Crystal, Symmetry, Case, Theory, Result
lanthanum gold silicide LaAu6Si2, "P4/mmm, tetragonal", -1.6% biaxial strain parallel to (001), CHGNet 0.3.0 (machine-learned potential), ΔE vs. the undeformed cell 0.898 meV/atom; mean in-plane stress (negative in compression) -0.520 GPa
cesium platinum arsenide Cs2PtAs2, "Cmcm, orthorhombic", -, r2SCAN, shear modulus (VRH average) 8.68 GPa; Hill Young's modulus EH 22.66 GPa; polycrystalline Poisson's ratio ν (Hill average) 0.305; longitudinal wave speed cL in a polycrystal 2.297 km s⁻¹; S-wave velocity of the polycrystalline material 1.216 km s⁻¹
SrCu4Ge3, P4/mmm, -, MACE-MPA-0 (machine-learned potential), elastic stiffness coefficient c11 143.4 GPa; elastic stiffness coefficient c12 27.79 GPa; elastic stiffness coefficient c13 56.61 GPa; elastic stiffness coefficient c33 131.6 GPa; elastic stiffness coefficient c44 -3.22 GPa
Rh2Ag3 intermetallic, "R-3m, rhombohedral", pressurized to 4 GPa, BEEF-vdW, volume 16.1 A^3/atom